Computed values

Y2Rh4AlGa3 (Amm2, #38) by r²SCAN => D(E) averaged from about 0.4 eV below to about 0.4 eV above EF 0.452 states/eV per atom, largest normal-mode wavenumber at the simulation cell's Brillouin-zone center 361.9 cm-1, enthalpy of mixing ΔH_mix from the I4/mmm end members YRh2Ga2 and YRh2Al2 -5.461 meV per atom
Zr8Co3Ni (P422) by LAK => D(E) averaged from about 0.4 eV below to about 0.4 eV above EF 1.060 states/eV per atom
MnCoRuSn (Pmmm, #47) by HSE => D(E) averaged from about 0.4 eV below to about 0.4 eV above EF 0.413 states/eV per atom, DOS spin polarization near EF -23.04 %, largest normal-mode wavenumber at the simulation cell's Brillouin-zone center 255.9 cm-1, max. atomic spin moment ms 4.194 μB, enthalpy of mixing ΔH_mix from the P4/mmm end members MnCo2Sn and MnRu2Sn -14.96 meV per atom
FeSi (R-3m) by DFT-LDA => D(E) averaged from about 0.4 eV below to about 0.4 eV above EF 0.506 states/eV per atom
Zn2YSi2 (P4/mmm, #123) by AM05 => D(E) averaged from about 0.4 eV below to about 0.4 eV above EF 0.334 states/eV per atom
MgZrZn (P4/nmm, #129) by DFT-LDA => D(E) averaged from about 0.4 eV below to about 0.4 eV above EF 0.595 states/eV per atom
Nb3Mn2Ag (P4/mmm, #123) by r²SCAN => D(E) averaged from about 0.4 eV below to about 0.4 eV above EF 0.682 states/eV per atom, largest normal-mode wavenumber at the simulation cell's Brillouin-zone center 298.4 cm-1
Y2AsO2 (I4/mmm, #139) by DFT-LDA => D(E) averaged from about 0.4 eV below to about 0.4 eV above EF 0.190 states/eV per atom
AuGeSb (P2_13, #198), on the lattice of AuSnSb by HSE => D(E) averaged from about 0.4 eV below to about 0.4 eV above EF 0.380 states/eV per atom
Sc3Zr2TiCo6 (Cmmm, #65) by r²SCAN (remark: doubtful) => D(E) averaged from about 0.4 eV below to about 0.4 eV above EF 0.412 states/eV per atom, DOS spin polarization near EF 48.31 %, max. atomic spin moment ms 1.282 μB
TaV4 (I4/m, #87) by r2SCAN+SOC => D(E) averaged from about 0.4 eV below to about 0.4 eV above EF 1.499 states/eV per atom
Co4GaAl2Sn (Pmmm, #47) by LDA (VWN) => D(E) averaged from about 0.4 eV below to about 0.4 eV above EF 0.619 states/eV per atom, DOS spin polarization near EF 8.64 %, max. atomic spin moment ms 0.533 μB
RuPdNi2Si8 (P4/mmm, #123) by mBEEF (remark: doubtful) => D(E) averaged from about 0.4 eV below to about 0.4 eV above EF 0.227 states/eV per atom
Mo2RuIr5Al4 (I4/mmm, #139), -0.8% uniaxial strain along [100] by optB88-vdW => D(E) averaged from about 0.4 eV below to about 0.4 eV above EF 0.326 states/eV per atom
Y3SbAsSe (C2, #5) by r²SCAN => D(E) averaged from about 0.4 eV below to about 0.4 eV above EF 0.297 states/eV per atom, largest normal-mode wavenumber at the simulation cell's Brillouin-zone center 215.6 cm-1, enthalpy of mixing ΔH_mix from the Immm end members Y3Sb2Se and Y3As2Se 16.92 meV per atom
Rh4NiRuAl6 (I4/mmm, #139) by TPSS => D(E) averaged from about 0.4 eV below to about 0.4 eV above EF 0.310 states/eV per atom
TiGa3N4 (Pm-3m, #221) by r²SCAN => D(E) averaged from about 0.4 eV below to about 0.4 eV above EF 0.271 states/eV per atom, VRH shear modulus G 119.3 GPa, E_VRH 305.2 GPa, largest normal-mode wavenumber at the simulation cell's Brillouin-zone center 574.4 cm-1, enthalpy of mixing ΔH_mix from the Fm-3m end members GaN and TiN 136.8 meV per atom, isotropic Poisson ratio (VRH) 0.279
Ir2SnGeSe8 (P-1, #2) by HISS => D(E) averaged from about 0.4 eV below to about 0.4 eV above EF 0.456 states/eV per atom
La2AlGe (C2, #5) by HSE03 => D(E) averaged from about 0.4 eV below to about 0.4 eV above EF 0.733 states/eV per atom
TaW5 (P-1, #2) by HSE => D(E) averaged from about 0.4 eV below to about 0.4 eV above EF 0.281 states/eV per atom
Mg2Ni (C2/m) by DFT-LDA => D(E) averaged from about 0.4 eV below to about 0.4 eV above EF 0.474 states/eV per atom
Ta2Sn2S7Se (P3m1, #156), +1.5% uniaxial strain along [11-20], other dimensions held by rVV10 => D(E) averaged from about 0.4 eV below to about 0.4 eV above EF 0.361 states/eV per atom, total energy per atom referenced to zero strain 2.007 meV per atom, axial stress under uniaxial loading (tensile positive) 1.869 GPa
VSn3Se8 (P2/m, #10) by r2SCAN+D3(BJ) => D(E) averaged from about 0.4 eV below to about 0.4 eV above EF 0.353 states/eV per atom, DOS spin polarization near EF 47.01 %, max. atomic spin moment ms 1.427 μB
Si5Se7 (C2/m, #12) by HISS (remark: doubtful: it relaxed to a cell whose proportions differ from the given one's by over 8%) => D(E) averaged from about 0.4 eV below to about 0.4 eV above EF 0.129 states/eV per atom